Q: What does DFT (r2SCAN) give for Pr₂MgO₄ in Pbam?
A: The volume is 14 Å3/atom.

Task: estimate the DFT (PBE) result for Mg(OH)Br in P6₃mc.
Answer: enthalpy of formation -1.6 eV atom⁻¹

Q: What does DFT (r2SCAN) give for CdSO₄ in I-4?
A: The net magnetic moment μ is 0.0 μ_B/atom.

Q: What does r2SCAN+U give for MnCrO₃(OH) in P2₁?
A: The enthalpy of formation is -1.9 eV atom⁻¹.

Q: What does DFT (r2SCAN) give for ReMnRu in Amm2?
A: The enthalpy of formation is 0.0 eV atom⁻¹.

Q: What does DFT (PBE) give for Mn2Co3Sb2 in R3m?
A: The enthalpy of formation is -0.1 eV atom⁻¹.

Task: estimate the DFT (r2SCAN) result for KFeO₃ in P4mm.
Answer: ρ 3.70 g/cm3, crystal binding energy relative to isolated atoms 4.19 eV atom⁻¹ and density of states at the Fermi level 0.13 per eV per atom

Q: What does r2SCAN+rVV10 give for Mg₂Pb in Fm-3m?
A: The shear modulus μ is 33 GPa and the Young modulus is 80 GPa.
In the lab, Mg2Pb (Fm-3m) shows a shear modulus of 28.3 GPa and a Young's modulus of 68.2 GPa.

Q: What does DFT (r2SCAN) give for CaPd3V4O12 in Im-3?
A: The calculated energy band gap is 0.0 eV.

Task: estimate the r2SCAN+rVV10 result for stibnite-type BiSbSe₃.
Answer: volume 28 Å3/atom

Q: What does DFT (PBE) give for CeCuAs₂ in P4/nmm?
A: The enthalpy of formation is -0.8 eV atom⁻¹.

Q: What does r2SCAN+U fit to orders, Monte Carlo give for CoMoO(PO₄) in C2/c (transition: Néel)?
A: The Néel point from a spin-model fit to magnetic orders is 132 K.

Task: estimate the DFT (PBE) result for YCuZnSi₂ in I-4m2.
Answer: ρ 5.50 g/cm3, crystal binding energy relative to isolated atoms 4.06 eV atom⁻¹ and density of states at the Fermi level 0.34 per eV per atom

Task: estimate the DFT (r2SCAN) result for ferroelectric LiNbO₃.
Answer: bulk modulus K 116 GPa
Experimentally, it has a bulk modulus of 112 GPa.

Q: What does hybrid DFT (HSE06) give for K₂BeS₂ in P2₁/c?
A: The calculated smallest valence-to-conduction band separation at the same k-point is 3.94 eV.

Task: estimate the DFT (r2SCAN) result for Pt₂SeBr₂ in C2/c.
Answer: volume 25 Å3/atom